First-principles data

| Formula | Space group | Case | Theory | Result | lab value |
|---|---|---|---|---|---|
| BaSiTe3 | No. 2 | - | DFT-HSE06 | lattice constant a 5.843 Å; lattice constant b 8.156 Å; lattice constant c 8.184 Å; density 4.803 g/cm³; mean distance to the nearest neighbour 2.702 Å; shortest distance between two atoms 2.476 Å | - |
| Ti2RhGa3 | No. 194 | Ge_Ga (11-fold site), 1 in 18 | BEEF-vdW | density of states within about 0.4 eV of the Fermi level 0.596 states/eV per atom | - |
| Sc3PtZn3Si2 | No. 157 | - | DFT-r2SCAN | lattice constant a 6.571 Å; lattice constant c 4.045 Å | - |
| LaZrNi2Ge2(11-20) surface | No. 164 | 6.3 Å film | rev-vdW-DF2 | density of states within about 0.2 eV of the Fermi level 1.013 states/eV per atom | - |
| 2H-silicon carbide | No. 186 | S_C, 1 in 18 | optB88-vdW | calculated widest gap near the Fermi level 2.077 eV; calculated gap between filled and empty levels 0.000 eV | undoped SiC (2H, P63mc): band gap 3.33 eV |
| Mg2SiO4 (magnesium orthosilicate) | No. 36 | Re_Si, 1 in 6 | DFT-PBEsol | net spin moment of the cell 3 μB; largest spin moment on one atom 1.541 μB | - |
| filled skutterudite LaRu4As12 | Im-3 | Ir substituting for Ru, 1 in 8 | rev-vdW-DF2 | density of states within about 0.4 eV of the Fermi level 0.375 states/eV per atom | - |
| TaPd7 | No. 12 | - | r²SCAN+SOC | density of states within about 0.4 eV of the Fermi level 0.541 states/eV per atom | - |